Simulation summary

Calculations on CsF(110) covered by AlNbO₄(110) with r²SCAN+rVV10 yield a separation work of 1.19 J m⁻², a minimum distance across the interface d_min of 1.86 Å and an interface dipole Δ of 3.64 eV. With r²SCAN+rVV10, we obtain for ZnSiAs₂(101) covered by IrSi(010) (remark: this method failed a lab check: work of separation) a separation work of 1.66 J m⁻². Calculations on cubic CdSe(110) covered by Gd₃GaO₆(110) with r²SCAN+rVV10 yield a separation work of 0.63 J m⁻², a minimum distance across the interface d_min of 2.24 Å and an interface dipole Δ of -1.24 eV. With r²SCAN+rVV10, we obtain for Ce₂N₂Se(011̄1) covered by ScPt₃(100) (remark: this method failed a lab check: work of separation) a separation work of 2.12 J m⁻². Calculations on SiC(110) (F4̄3m) covered by La₂Si₂O₇(011) with r²SCAN+rVV10 yield a separation work of 1.13 J m⁻², a minimum distance across the interface d_min of 1.64 Å and an interface dipole Δ of -2.91 eV. With r²SCAN+rVV10, we obtain for BaSnF₆(101̄0) covered by MnSe(100) a separation work of 0.37 J m⁻², a minimum distance across the interface d_min of 2.11 Å and an interface dipole Δ of -0.34 eV. Calculations on BeO(101̄0) covered by Bi(0001) with r²SCAN+rVV10 (remark: this method failed a lab check: work of separation) yield a separation work of 0.32 J m⁻². Calculations on BAsO₄(100) covered by BeO₂H₂(001) with r²SCAN+rVV10 yield a separation work of 0.90 J m⁻², a minimum distance across the interface d_min of 1.49 Å and an interface dipole Δ of -2.24 eV. Calculations on Fm-3m SrSe(100) on P-3m1 Mg3Nb6O11(01-12) with r²SCAN+rVV10 yield a separation work of 0.97 J m⁻², a minimum distance across the interface d_min of 2.25 Å and an interface dipole Δ of -1.07 eV. With r²SCAN+rVV10, we obtain for F-43m TiPtGe(110) on Pmc21 ScAlN2(010) [wurtzite (10-10)] a separation work of 2.66 J m⁻², a minimum distance across the interface d_min of 1.95 Å and an interface dipole Δ of 2.12 eV. With r²SCAN+rVV10, we obtain for SiC₂N₄(110) covered by C-type Pr₂O₃(110) a separation work of 0.70 J m⁻², a minimum distance across the interface d_min of 1.58 Å and an interface dipole Δ of -0.69 eV. With r²SCAN+rVV10, we obtain for Lu₂O₃(100) covered by Ta₂Se₃(101̄) (remark: this method failed a lab check: work of separation) a separation work of 1.20 J m⁻². Calculations on PdSi(111) covered by Nb₂AlC(0001) with r²SCAN+rVV10 yield a separation work of 4.56 J m⁻², a minimum distance across the interface d_min of 2.52 Å and a work function difference (Nb₂AlC minus PdSi) of 0.03 eV. With r²SCAN+rVV10, we obtain for I4/mmm Ca2ZnN2(110) on P63mc AlN(10-10) a separation work of 1.36 J m⁻², a minimum distance across the interface d_min of 2.12 Å and an interface dipole Δ of -2.29 eV. With r²SCAN+rVV10, we obtain for SrCN₂(011̄2) covered by TiN(100) (remark: this method failed a lab check: work of separation) a separation work of 0.60 J m⁻². Calculations on Th₃P₄(100) covered by BaAgP(101̄0) with r²SCAN+rVV10 yield a separation work of 1.33 J m⁻², a minimum distance across the interface d_min of 2.54 Å and an interface dipole Δ of 0.36 eV.